First-principles data

ferroelectric TaLiO3 (R3c), Bi-on-Li substitution by r²SCAN with HSE06 band edges (remark: an unsure finite-size correction; such peaks were too low in GaN) → emission maximum assuming radiative electron capture by a center of charge +4 2.39 eV
hafnium zirconium oxide (HfZrO4) (P-1), Pt in an interstitial position, chemically ordered alloy by r²SCAN with HSE06 band edges (remark: a lower state may be missing; such peaks were too low in GaN) → vertical emission energy for radiative hole capture by the 0 state 1.45 eV
indium aluminum phosphide (InAl3P4) (P-43m), Cr-on-Al substitution, chemically ordered alloy by r²SCAN with HSE06 band edges (remark: such peaks were too low in GaN; this method missed its lab check on levels) → vertical emission energy for radiative hole capture by the -1 state 1.36 eV
gallium aluminum phosphide (Ga3AlP4) (P-43m), C in an interstitial position, chemically ordered alloy by r²SCAN with HSE06 band edges (remark: a lower state may be missing; such peaks were too low in GaN) → vertical emission energy for radiative hole capture by the -1 state 1.13 eV
Zn4SeS3 (P-43m), Ag-on-Zn substitution, chemically ordered alloy by r²SCAN with HSE06 band edges + a polaron self-interaction correction (remark: such peaks were too low in GaN; this method missed its lab check on levels) → emission maximum assuming radiative electron capture by a center of charge 0 1.88 eV
Mg3CdTe4 (P-43m), Y on Cd's site, an ordered alloy by r²SCAN+rVV10 with HSE06 band edges + a polaron self-interaction correction (remark: such peaks were too low in GaN; this method missed its lab check on levels) → vertical emission energy for radiative hole capture by the 0 state 2.39 eV
Al2SbAs (P-4m2), I-on-Sb substitution, chemically ordered alloy by r²SCAN+rVV10 with HSE06 band edges (remark: a charge may not be stable; such peaks were too low in GaN) → vertical emission energy for radiative hole capture by the +1 state 0.66 eV